Calculations on Ru substituting for Ta (Ru_{Ta}) in orthorhombic Ta3N5 (on the 8f site with 6 N neighbours at a mean 2.09 Å) with r2SCAN yield a nearest-neighbor Ru-N distance (charge state -3) of 2.01 angstrom and a distance of the Ru atom from the lattice site, charge -3 of 0.12 angstrom.

With ωB97M-V//ωB97X-D3(BJ), we obtain for the addition reaction MoO2F2 + Si2H6 → MoO(SiH3O)(SiH3)F2 in the gas phase an Eckart tunneling correction factor for the highest transition state at 100 °C of 1, an Eckart tunneling correction factor for the highest transition state at 200 °C of 1, an Eckart tunneling correction factor for the highest transition state at 300 °C of 1 and an Eckart tunneling correction factor for the highest transition state at 400 °C of 1.

Calculations on the reaction As2(g) → As2* (adsorption of a growth species) on clean Si(111)-2×2 with adatoms (1.54 nm² cell) with RPBE//r2SCAN+rVV10 (remark: not checked against measurements; a bond of the slab itself opens; includes a rearrangement of the surface) yield an adsorption energy (negative values indicate binding) of -2.35 eV.

Calculations on a surface O atom (bonded to Si, and to Hf of the adsorbate; 0.1 Å above the adsorbate-free surface's top heavy atom) beside the adsorbed product of the step O-H* + HfCp2Me2 → O-Hf(C5H5)2Me* + CH4 on α-cristobalite SiO2(101) surface with 4.9 single silanol groups per nm² (coverage 0.61 per nm²) with r2SCAN ΔSCF on r2SCAN+rVV10 geometries (remark: its lab check passed, but had no case like this; the product may have lower forms) yield an E_B(O 1s) (adsorbate-free surface E_vac = 0, calibrated to one experimental line) of 536.53 eV, an O 1s BE shift from the substrate signal of -1.44 eV, an initial-state contribution to the O 1s core-level shift relative to the substrate peak of -0.69 eV and a ΔBE_final(O 1s) vs. substrate peak of -0.75 eV.

Calculations on one Mo atom on free-standing monolayer 1H-MoSe2 with a vacancy of one Mo and all its six Se neighbours with r2SCAN+rVV10 (remark: this method missed its lab check; the empty opening is metastable) yield a binding energy at the global-minimum site with respect to the free atom, positive if bound of 6.86 eV, a ΔE_TS for atom permeation, referenced to the gas-phase atom of -5.86 eV, an E_f at the lowest-energy site (μ_Mo = bulk Mo) of -0.87 eV, an E_f of the penetration transition state (μ_Mo = bulk Mo) of 0.13 eV, an energy at the most stable site relative to an adatom on the pristine sheet of -5.89 eV and a transition-state energy for passing through the sheet, relative to an adatom on the pristine sheet of -4.89 eV.

With ωB97M-V//ωB97X-D3(BJ), we obtain for the gas-phase dissociation GeEt2Cl2⁺ → GeEtCl2⁺ + C2H5 (remark: not checked against measurements) a dissociation energy at 0 K of 1.29 eV.

With HSE06-D3//r2SCAN+rVV10, we obtain for atomic N adsorbed on fluorinated monoclinic HfO2(001), with 7.6 bridging F per nm² (coverage 0.95 per nm²) (remark: not checked against measurements; one of several forms of this termination; the surface is metastable, as it has a lower form; a bond of the surface opens) an adsorbate binding energy E_b (more negative = stronger binding) of -1.60 eV and an adsorption energy referenced to half a gas-phase N2 molecule of 3.30 eV.

With r2SCAN+rVV10, we obtain for WCl5 adsorbed on bare W(110) (1.13 nm² cell) (remark: a lower, reacted state exists) a difference in cell dipole moment, after minus before adsorption (positive if its positive end points outward) of -0.34 e Å, a work-function shift on adsorption of 0.53 eV, an adsorption-energy ZPE correction of 0.02 eV and an adsorption entropy ΔS_ads at 250 °C and 1 bar, harmonic approximation of -201 J/(mol K).

With r2SCAN, we obtain for an interface-adjacent H interstitial in the Al2O3/GaN(0001) heterostructure (0.6 Å into the amorphous Al2O3 from interface 1, the Ga face, (0001), of GaN against Al2O3, bonded to 1 O at charge +1, bonded to 1 Al at charge -1) (remark: one site in one model; its depth differs with its charge; the same calculation in HSE06 missed its lab check) an effective electron correlation energy, U_eff, of the defect in charge state 0 of -3.48 eV.

With transition-state theory on rev-vdW-DF2//r2SCAN+rVV10 (no better than guessing on published processes), we obtain for the initial uptake of MoO2Br2 after the inhibitor (dimethylamino)trimethylsilane (100 Pa; a layer with a one-molecule gap in each cell wherever it stays) on clean Mo(110) surface versus an a-SiO2 surface with 4.1 OH groups per nm² (precursor at 10 Pa) (remark: this method missed its lab check on sticking probabilities; first steps on ideal surfaces, not a film's selectivity; one patch of a glass that a learned potential made; the slab has a lower form; this approach missed its lab check on selectivity; uptake on Mo(110) may be too high) a log10 of the uptake rate ratio of Mo(110) to SiO2 at 250 °C of 8.0.

Calculations on a Zn atom (bonded to 4 O; 3.25 Å from the defect) at interstitial H (charge +1; as a hydroxyl; nearest metals Zn at 2.5 Å, Zn at 2.5 Å, Zn at 2.6 Å, Zn at 2.7 Å and Ga at 3.2 Å) in non-crystalline In–Ga–Zn oxide with [In]:[Ga]:[Zn] = 1:1:4 with r2SCAN (remark: not checked against measurements; a learned potential made the glass; without the cell's charged background, about 0.2 eV higher per unit of positive charge; with the core hole its sign may differ) yield an initial-state zinc 1s core-electron binding energy minus its mean value in the film without defects of -0.08 eV and a ΔE_B(Zn 1s, initial state) with respect to the same site in the defect-free cell of 0.10 eV.

Calculations on a Ga atom (bonded to 4 O; 3.34 Å from the defect) at interstitial H (charge +1; as a hydroxyl; nearest metals Ga at 2.4 Å, Zn at 2.5 Å, Zn at 2.7 Å, Zn at 2.7 Å and Zn at 3.2 Å) in low-density amorphous InGaZnO4 (4.75 g/cm³) with r2SCAN (remark: not checked against measurements; a learned potential made the glass; without the cell's charged background, about 0.2 eV higher per unit of positive charge; with the core hole its sign may differ) yield an initial-state gallium 1s core-electron binding energy minus its mean value in the film without defects of 0.25 eV and a ΔE_B(Ga 1s, initial state) with respect to the same site in the defect-free cell of 0.21 eV.